At the r2SCAN level, YNiIn2 (135) (No. 63) (remark: on (135), next to Ni and Y) shows a r2SCAN final-state (FS) energy of CH4 split into neighbouring adsorbates of -0.20 eV.